trigonal ZnMnB4C16N16 (P-3m1) was studied in r2SCAN+rVV10 (remark: the magnetic order is undecided), where its net spin moment equals 0.1 Bohr magnetons per atom.
YSbSe3 (Pnma) was studied in r2SCAN+rVV10, where its net spin moment equals 0.0 Bohr magnetons per atom.
Within HSE, In3AlO6 (R-3) is found to have a calculated Eg (direct) of 3.49 eV.
Te on I's site in Rb3Bi2I6Br3 (P21/c) was studied in r2SCAN+rVV10, against HSE06's band edges, where its min(ET − EV, EC − ET) for the deepest defect level equals 1.38 eV, its donor transition level below the conduction band minimum equals 2.08 eV and its dopant acceptor ionization energy EA − EV equals 1.38 eV.
Within G0W0 with spin-orbit coupling, tetragonal Ga2GeTe (I-42d) is found to have a calculated band-gap energy of 0.9 eV.
V_Cu (q = 0) in rhombohedral CaCu3Se3 (R-3) (in the copper-rich limit) was studied in r²SCAN, where its E_f equals 0.7 eV.
The (01-12) facet of trigonal CuHf6N4 (P-3m1) was studied in r²SCAN, where its E_surf equals 1.9 J m⁻².
monoclinic ordered Bi2Te2.5Se0.5 (Cm) was studied in r2SCAN+rVV10, where its net spin moment equals 0.0 Bohr magnetons per atom.